r2SCAN ΔSCF gives a metal with a share of the trapped electrons at interstitial H (charge -1; with two electrons trapped on metals) in a-InGaZnO4 obtained at a quenching rate of 3 K ps⁻¹ (remark: not checked against measurements; a learned potential made the glass; some sites may ionize in a larger cell; most sites include a lasting rearrangement of the glass; most sites are probably less stable than at charge +1) a site-to-site variation (1σ) in the Ga 2p core-level shift across the 10 sites where the atom in question is Ga of 0.29 eV and a site-to-site variation (1σ) in the Zn 2p core-level shift across the 5 sites where the atom in question is Zn of 0.12 eV.